Simulation summary

formula & space group & theory & remark & result \\
\hline
tetragonal Al$_3$Co$_8$C & P422 & AM05 & - & calculated energy gap 0.00 eV \\
orthorhombic Mg$_2$CdS$_2$Se & Imm2 & r2SCAN+D4 & doubtful & directionally averaged hole effective mass (harmonic mean) 0.862 m_e \\
MgTi5 & P-6m2 & PBEsol & - & calculated energy gap 0.00 eV \\
hexagonal Al$_2$Pt$_3$Ca & P6/mmm & GAM & - & density of states within about 0.4 eV of the Fermi energy 0.305 states/eV per atom \\
rhombohedral SbGaS$_3$ & R3c & WC & - & calculated energy gap 0.76 eV \\
orthorhombic CuAlWNb & Pmm2 & HSE06 & - & calculated energy gap 0.00 eV \\
YLuZrP3 & Cmcm & HISS & - & cell volume per atom 20.4 Å³/atom \\
InAl4As4Sb & R3m & PBEsol & - & lowest Γ-point phonon frequency excluding acoustic modes (imaginary reported as negative) 37.46 cm-1; lattice thermal conductivity at 300 K, averaged over x, y and z 20.25 W/m·K; lattice thermal conductivity κ$_⊥$ (normal to c) at 300 K 24.66 W/m·K; average κ$_L$ at 300 K (isotopically pure) 20.37 W/m·K \\
orthorhombic RbC & Immm & PBEsol & - & cell volume per atom 29.3 Å³/atom \\
TiIr2Al & I4/mmm & PBEsol & - & lowest Γ-point phonon frequency excluding acoustic modes (imaginary reported as negative) 125.2 cm-1; phonon-limited in-plane resistivity ρ$_{ab}$ at 300 K 192.2 μΩ·cm; ρ$_{ph}$(300 K) along c 7.787 μΩ·cm; total EPC strength λ 0.367; electron mean free path at 300 K 9.211 nm \\
monoclinic ordered Zn$_{0.5}$Cd$_{0.5}$Se$_{0.75}$Te$_{0.25}$ & Pm & PBEsol & - & formation energy -0.51 eV per atom \\
monoclinic Ga$_2$Al$_2$GeSb$_2$Te & C2 & MACE-MPA-0 (machine-learned potential) & - & polycrystalline shear wave velocity 2.266 km/s; Debye temperature from elastic constants 246.2 K \\